We ran r2SCAN+U on LiLuCu2F8 (space group I422) and found that its NN Cu–F separation is 1.90 Å, its NN Lu–F separation is 2.23 Å and its NN Li–F separation is 2.28 Å.

When BaPdInSi2 (space group I4mm) is calculated with r2SCAN meta-GGA, the electron occupation of the 5p subshell per indium atom is 2.2, the mean energy of the filled indium 5p states measured from the Fermi level is -3.17 eV, the electron occupation of the 3p subshell per silicon atom is 2.9 and the mean energy of the filled silicon 3p states measured from the Fermi level is -2.81 eV.

When Y6CoS4 (space group Cmcm) is calculated with r2SCAN meta-GGA, the worst-axis resistivity scaling figure of merit ρ_0 × λ is 41.2 ×10⁻¹⁶ Ω m² and the transport spin polarisation is 15 %.

We ran r2SCAN meta-GGA on BaMg4Ge2 (space group P42/mnm) and found that its L* is 80, its redness (a*) is -4, its CIELAB yellow-blue coordinate b* is 2 and its CIELAB chroma C* is 5.

When YCoSi3 (space group I4mm) is calculated with r2SCAN meta-GGA, the NN Co–Si separation is 2.20 Å and the NN Y–Si separation is 2.94 Å.

We ran r2SCAN+rVV10 on CoCrSe4 (space group P2/m) and found that its plasma frequency ω_p is 3.51 eV, its Fermi velocity v_F (rms) is 4.01 ×10⁵ m/s, its figure of merit ρ_0λ is 17.1 ×10⁻¹⁶ Ω m², its smallest intraband plasma frequency is 2.67 eV, its maximum plasma energy ħω_p is 4.27 eV and its electrical resistivity times electron mean free path (ρ·λ) for transport along the best axis is 11.8 ×10⁻¹⁶ Ω m².

When PrRuGe (space group P4/nmm) is calculated with r2SCAN meta-GGA, the mean net atomic charge of Pr from Bader analysis is 1.33 e, the mean net atomic charge of Ru from Bader analysis is -0.69 e and the mean net atomic charge of Ge from Bader analysis is -0.64 e.

We ran r2SCAN meta-GGA on Hf3NbRh2 (space group P4/mmm) and found that its L* is 79, its redness (a*) is 3, its CIELAB yellow-blue coordinate b* is 11 and its CIELAB chroma C* is 11.

When AlSbO4 (space group Pnc2) is calculated with r2SCAN shifted to the HSE06 gap, the refractive index in the long-wavelength limit is 1.87, the high-frequency relative permittivity is 3.51, the refractive index at a wavelength of 589 nm is 1.90, the zero-frequency electronic birefringence Δn(0) is 0.048, the Δn(589 nm) is 0.048 and the reciprocal dispersive power is 46.

When DyPtGe2 (space group Immm) is calculated with r2SCAN meta-GGA, the L* is 75, the redness (a*) is 0.00, the CIELAB yellow-blue coordinate b* is 1 and the CIELAB chroma C* is 1.

When CsAgCuCl4 (space group P21/m) is calculated with r2SCAN+U+rVV10, the EFG tensor eigenvalue V_zz for Cs is -3.05 ×10²¹ V/m², the quadrupole asymmetry parameter for cesium is 0.32, the Cs NQCC (absolute value) is 0.253 MHz, the highest zero-field quadrupole resonance frequency of the Cs nuclei is 0.054 MHz, the EFG tensor eigenvalue V_zz for Ag is 4.54 ×10²¹ V/m² and the quadrupole asymmetry parameter for silver is 0.43.

When C4H6N4O (space group P21/c) is calculated with r2SCAN+rVV10, the electron effective mass in a direction tilted 3 degrees from the a axis is 10 mₑ, the m_e* at 3° from the ab-plane normal is 13 mₑ and the electron m* (∥ b) is 14 mₑ.